DFT results

In4SnTe7 (indium tin telluride) [Pmn21, No. 31] | AMSET without the carriers' screening of phonons (r2SCAN's bands fitted to HSE06's, with spin-orbit coupling) | electron mobility at room temperature (AMSET): 64 cm2/V·s | maximum n-type power factor at room temperature (AMSET): 3.6 μW/(cm K²) | S (AMSET, n_e = 10¹⁹ cm⁻³, T = 300 K): -214 μV/K | peak n-type ZT at room temperature with an assumed lattice thermal conductivity: 0.10 | AMSET electron mobility along the second-best axis at room temperature: 48 cm2/V·s | Fröhlich scattering rate for electrons in the pristine material at room temperature: 51.3 per ps
ZrSnO4 [Cmmm], temperature: 300, carriers: electrons, doping: 19 | AMSET in r2SCAN with spin-orbit coupling | electron mobility at room temperature (AMSET): 144 cm2/V·s | S (AMSET, n_e = 10¹⁹ cm⁻³, T = 300 K): -144 μV/K | maximum n-type power factor at room temperature (AMSET): 4.1 μW/(cm K²)
BiSc(BO3)2 [R-3, No. 148] | AMSET without the carriers' screening of phonons (r2SCAN's bands fitted to HSE06's, with spin-orbit coupling) | electron mobility at room temperature (AMSET): 6 cm2/V·s | maximum n-type power factor at room temperature (AMSET): 3.0 μW/(cm K²) | S (AMSET, n_e = 10¹⁹ cm⁻³, T = 300 K): -394 μV/K | peak n-type ZT at room temperature with an assumed lattice thermal conductivity: 0.09 | AMSET electron mobility along the second-best axis at room temperature: 6 cm2/V·s | Fröhlich scattering rate for electrons in the pristine material at room temperature: 151.9 per ps
Be4Te3Se [P-4m2, No. 115], temperature: 300, carriers: electrons, doping: 19 | AMSET, without screening, in r2SCAN with spin-orbit coupling | electron mobility at room temperature (AMSET): 378 cm2/V·s | S (AMSET, n_e = 10¹⁹ cm⁻³, T = 300 K): -209 μV/K | maximum n-type power factor at room temperature (AMSET): 7.8 μW/(cm K²)
BaPo [Fm-3m] | AMSET without the carriers' screening of phonons (r2SCAN's bands fitted to HSE06's, with spin-orbit coupling) | electron mobility at room temperature (AMSET): 36 cm2/V·s | maximum n-type power factor at room temperature (AMSET): 6.6 μW/(cm K²) | S (AMSET, n_e = 10¹⁹ cm⁻³, T = 300 K): -283 μV/K | peak n-type ZT at room temperature with an assumed lattice thermal conductivity: 0.16 | AMSET electron mobility along the second-best axis at room temperature: 36 cm2/V·s | Fröhlich scattering rate for electrons in the pristine material at room temperature: 139.8 per ps
Cu2MgGeTe4 [I-42m, No. 121] | AMSET without the carriers' screening of phonons (r2SCAN's bands fitted to HSE06's, with spin-orbit coupling) | electron mobility at room temperature (AMSET): 503 cm2/V·s | maximum n-type power factor at room temperature (AMSET): 20.3 μW/(cm K²) | S (AMSET, n_e = 10¹⁹ cm⁻³, T = 300 K): -233 μV/K | peak n-type ZT at room temperature with an assumed lattice thermal conductivity: 0.48 | AMSET electron mobility along the second-best axis at room temperature: 523 cm2/V·s | Fröhlich scattering rate for electrons in the pristine material at room temperature: 8.4 per ps
Cu2ZnGeTe2S2 [P1, No. 1], temperature: 300, bands: hse06, carriers: electrons, doping: 19 | AMSET without the carriers' screening of phonons (r2SCAN's bands fitted to HSE06's, with spin-orbit coupling) | electron mobility at room temperature (AMSET): 343 cm2/V·s | AMSET electron mobility along the second-best axis at room temperature: 354 cm2/V·s | polar optical phonon (POP) fraction of intrinsic electron scattering at room temperature: 83 % | Fröhlich scattering rate for electrons in the pristine material at room temperature: 12.6 per ps | electron mobility at n = 10¹⁹ cm⁻³ and 300 K (AMSET): 177 cm2/V·s | σ (AMSET, n_e = 10¹⁹ cm⁻³, T = 300 K): 283 S/cm